Simulation summary

Calculations on the rearranged defect that began as C on Rh's site in RhSi [Pnma] with r²SCAN (remark: not checked against measurements; a host atom left its site as it relaxed) yield a ΔE$_f$ relative to the most stable C site (Rh-rich limit set by E$_f$ = 0 for a native defect) of 3.58 eV, a ΔE$_f$ relative to the most stable C site (Si-rich limit set by E$_f$ = 0 for a native defect) of 0.00 eV and a defect formation energy relative to the lowest-energy C site, with chemical potentials halfway between their extremes of 0.49 eV.
With r²SCAN, we obtain for a carbon interstitial paired with a missing aluminum atom (C$_{\mathrm{i}}$–v$_{\mathrm{Al}}$) in Al$_2$La intermetallic [Fd-3m, No. 227] (remark: not checked against measurements; probably only metastable against splitting into two defects) a ΔE$_f$ relative to the most stable C site (Al-rich limit set by E$_f$ = 0 for a native defect) of 2.39 eV, a ΔE$_f$ relative to the most stable C site (La-rich limit set by E$_f$ = 0 for a native defect) of 0.81 eV and a defect formation energy relative to the lowest-energy C site, with chemical potentials halfway between their extremes of 1.47 eV.
With RPBE, we obtain for the rearranged configuration of C initially on the Al site in Al$_2$Ti intermetallic [Cmmm, No. 65] (initial site: Al, Wyckoff 2b, setting with a shorter than b) (remark: not checked against measurements; a host atom left its site as it relaxed) a ΔE$_f$ relative to the most stable C site (Al-rich limit set by E$_f$ = 0 for a native defect) of 1.75 eV, a ΔE$_f$ relative to the most stable C site (Ti-rich limit set by E$_f$ = 0 for a native defect) of 1.05 eV and a defect formation energy relative to the lowest-energy C site, with chemical potentials halfway between their extremes of 1.40 eV.